DFT results

RbAu5 (space group P6/mmm) (r2SCAN-relaxed structure) was studied in LAK + Boltzmann transport with a constant relaxation time (remark: the same calculation in r2SCAN missed its lab check on Hall coefficients for a constant mean free path; a component's sign depends on the scattering that is assumed), where its low-field Hall coefficient R_0 for H ∥ a at T = 295 K equals 0.395 ×10⁻¹⁰ m³/C, its low-field ordinary Hall coefficient R_H at 295 K for B ∥ c equals -2.08 ×10⁻¹⁰ m³/C and its direction-averaged ordinary low-field Hall coefficient R_H at 295 K (negative for electrons) equals -0.429 ×10⁻¹⁰ m³/C. CaCuBi (space group P63/mmc) (r2SCAN-relaxed structure) was studied in LAK + Boltzmann transport with a constant relaxation time (remark: the same calculation in r2SCAN missed its lab check on Hall coefficients for a constant mean free path; without dispersion, so weakly bound layers or chains may lie too far apart; its Fermi surface is small, so slight doping could change this greatly; it has a gap, or nearly one, in some functional, so may be no metal; the mean Hall coefficient's sign depends on the scattering that is assumed; so anisotropic that a polycrystal's value can lie far from the mean), where its low-field Hall coefficient R_0 for H ∥ a at T = 295 K equals 950 ×10⁻¹⁰ m³/C, its low-field ordinary Hall coefficient R_H at 295 K for B ∥ c equals 2980 ×10⁻¹⁰ m³/C and its direction-averaged ordinary low-field Hall coefficient R_H at 295 K (negative for electrons) equals 1630 ×10⁻¹⁰ m³/C. Within HSE06 + Boltzmann transport with a constant relaxation time, Nb3Te4 (space group P63/m) (r2SCAN-relaxed structure) (remark: the same calculation in r2SCAN missed its lab check on Hall coefficients for a constant mean free path; without dispersion, so weakly bound layers or chains may lie too far apart; a component's sign depends on the scattering that is assumed; so anisotropic that a polycrystal's value can lie far from the mean; numerically unsure, as it hardly conducts in one direction) is found to have a low-field Hall coefficient R_0 for H ∥ a at T = 295 K of -10.8 ×10⁻¹⁰ m³/C, a low-field ordinary Hall coefficient R_H at 295 K for B ∥ c of -94.4 ×10⁻¹⁰ m³/C and a direction-averaged ordinary low-field Hall coefficient R_H at 295 K (negative for electrons) of -38.7 ×10⁻¹⁰ m³/C. Within LAK + Boltzmann transport with a constant relaxation time, D019 LaAl3 (r2SCAN-relaxed structure) (remark: the same calculation in r2SCAN missed its lab check on Hall coefficients for a constant mean free path; the mean Hall coefficient's sign depends on the scattering that is assumed; so anisotropic that a polycrystal's value can lie far from the mean) is found to have a low-field Hall coefficient R_0 for H ∥ a at T = 295 K of 5.06 ×10⁻¹⁰ m³/C, a low-field ordinary Hall coefficient R_H at 295 K for B ∥ c of 3.26 ×10⁻¹⁰ m³/C and a direction-averaged ordinary low-field Hall coefficient R_H at 295 K (negative for electrons) of 4.46 ×10⁻¹⁰ m³/C. Within LAK + Boltzmann transport with a constant relaxation time, Zr5AgIn3 (space group P63/mcm) (r2SCAN structure) (remark: the same calculation in r2SCAN missed its lab check on Hall coefficients for a constant mean free path; a component's sign depends on the scattering that is assumed; so anisotropic that a polycrystal's value can lie far from the mean) is found to have a low-field Hall coefficient R_0 for H ∥ a at T = 295 K of -1.24 ×10⁻¹⁰ m³/C, a low-field ordinary Hall coefficient R_H at 295 K for B ∥ c of 11.4 ×10⁻¹⁰ m³/C and a direction-averaged ordinary low-field Hall coefficient R_H at 295 K (negative for electrons) of 2.97 ×10⁻¹⁰ m³/C. Within r2SCAN + Boltzmann transport with a constant mean free path, Li8Pb3 (space group R-3m) (r2SCAN-relaxed structure) (remark: this method missed its lab check; the bands' parts of the mean Hall coefficient nearly cancel, so unequal scattering could change even its sign; so anisotropic that a polycrystal's value can lie far from the mean) is found to have a low-field Hall coefficient R_0 for H ∥ a at T = 295 K of 0.016 ×10⁻¹⁰ m³/C, a low-field ordinary Hall coefficient R_H at 295 K for B ∥ c of 3.74 ×10⁻¹⁰ m³/C and a direction-averaged ordinary low-field Hall coefficient R_H at 295 K (negative for electrons) of 1.26 ×10⁻¹⁰ m³/C. Within r2SCAN + Boltzmann transport with a constant mean free path, ScAu4 (space group I4/m) (r2SCAN-relaxed structure) (remark: this method missed its lab check; a component's sign depends on the scattering that is assumed) is found to have a low-field Hall coefficient R_0 for H ∥ a at T = 295 K of 3.94 ×10⁻¹⁰ m³/C, a low-field ordinary Hall coefficient R_H at 295 K for B ∥ c of 0.476 ×10⁻¹⁰ m³/C and a direction-averaged ordinary low-field Hall coefficient R_H at 295 K (negative for electrons) of 2.79 ×10⁻¹⁰ m³/C. Within HSE06 + Boltzmann transport with a constant relaxation time, MoCo2B4 (space group Immm) (r2SCAN-relaxed structure, a < b < c) (remark: the same calculation in r2SCAN missed its lab check on Hall coefficients for a constant mean free path; a component's sign depends on the scattering that is assumed) is found to have a low-field Hall coefficient R_0 for H ∥ a at T = 295 K of -0.175 ×10⁻¹⁰ m³/C, an ordinary R_H at 295 K (H ∥ b, low-field limit, negative if electron-like) of -1.80 ×10⁻¹⁰ m³/C, a low-field ordinary Hall coefficient R_H at 295 K for B ∥ c of 0.450 ×10⁻¹⁰ m³/C and a direction-averaged ordinary low-field Hall coefficient R_H at 295 K (negative for electrons) of -0.507 ×10⁻¹⁰ m³/C.